DFT results

r2SCAN gives Pd5Cu2Au5 (C2/m, No. 12) a Fermi-level DOS including spin-orbit effects of 0.43 per eV per atom.
r2SCAN gives SrMg2MnH8 (P-3m1, No. 164) a net magnetization of 0.0 μ_B/atom.